crystal	system	method	remark	result
reaction Ir(CH$_2$CHCH$_2$)$_2$* → Ir(CH$_2$CHCH$_2$)* + CH$_2$CHCH$_2$* on Si-terminated IrSi(011) (axes b < a < c)	-	RPBE//rev-vdW-DF2	this method puts whole depositions too far uphill	reaction energy (each species adsorbed separately) -0.79 eV
*CHNC(CH3)NC → *CNC(CH3)NC + *H over Ru(10-15)	-	optB88-vdW//rev-vdW-DF2	not checked against measurements	reaction energy (each species adsorbed separately) -0.44 eV
non-crystalline Al$_2$O$_3$ with 7.2 surface OH groups per square nanometer	reaction O-H* + Ti(NMe2)4 → O-Ti(NMe2)3* + HNMe2 (Ti(NMe2)4 = tetrakis(dimethylamido)titanium), 1.11 nm² cell	HSE06-D3(BJ)//r2SCAN+rVV10	not checked against measurements; one patch of a glass that a learned potential made; the slab has a lower form	reaction energy (from the separated reactants to the separated products, with the surface annealed) -2.23 eV
loss of one H atom from adsorbed CH$_3$C(CH$_3$)NH to the Mo(111) surface, leaving CH$_3$C(CH$_3$)N* and H*	-	RPBE//rev-vdW-DF2	not checked against measurements	reaction energy (each species adsorbed separately) -0.35 eV